Computed values

CdZn2Se3 (P3m1), (11-20) surface, 6.1 Å film / r2SCAN / electron affinity: 3.75 eV
TlMoOCl4 (No. 5), two-dimensional (2D) nanosheet, 2 monolayers / HSE12s / electron affinity: 5.37 eV
BaSF (No. 12), (1 0 0) slab, thickness t = 8.8 Å / HSE12s / electron affinity: 1.04 eV
Hg2Cd3STe4 (No. 160), (11-20) slab, thickness t = 6.8 Å / PBEsol / electron affinity: 3.99 eV